First-principles data

| Crystal | Case | Functional | Remark | Result |
|---|---|---|---|---|
| SiH3CH3* → SiH2CH3* + H* on NbSi2(10-12), Si-terminated, 7.8 CH3 nm⁻² precoverage | 1.53 nm² cell | RPBE//rev-vdW-DF2 | the surface itself rearranges; the layer rearranges into a higher form than its reference, and a lower one may exist; an adsorbed state may be short-lived; the barrier may be far too high, as the path may not begin at the reactant's lowest pose; may include a further rebuilding of the surface | reverse activation barrier from the separately adsorbed products 0.85 eV |
| N2O* → NO* + N* on Rh(111) at a MeCp precoverage of 1.9 nm⁻² | 1.57 nm² cell | RPBE//rev-vdW-DF2 | - | reverse activation barrier from the separately adsorbed products 2.15 eV; energy of the transition state relative to the gas-phase reactant 0.72 eV |
| HCOOH* → CHOH* + O* on Ru(0001) precovered with 1.3 hfac nm⁻² | 1.59 nm² cell, hfac: hexafluoroacetylacetonate | rev-vdW-DF2 | this method missed its lab check on clean surfaces' barriers | reverse activation barrier from the separately adsorbed products 1.49 eV |